Within SevenNet-l3i5 (machine-learned potential), LaBr2Cl (Cmcm) (remark: doubtful: it relaxed to a cell whose proportions differ from the given one's by over 8%) is found to have a volume of 36.3 Å³/atom.